DFT results

Compound  Space group  System  Theory  Remark  Result
Na2RbP  Pmmn, no. 59  -  HSE06  doubtful  harmonic average of the effective mass of holes over crystal directions 1.188 mₑ
CuAgIn2Se2Te2  P1  +1.5% shear strain between [010] and [100]  HSE06  -  computed minimum direct energy gap 0.895 eV; ΔE vs. the undeformed cell 0.526 meV per atom; shearing stress 0.384 GPa
Mo3Ru  Immm  -  HSE06  -  mean density of states in a window of roughly ±0.2 eV centred on EF 0.670 states/eV per atom; Fermi-surface average of vF 5.359 10⁵ m/s
RbZnP  P-6m2  -  HSE06  doubtful: it includes the strain energy of another functional's geometry  formation energy -0.47 eV/atom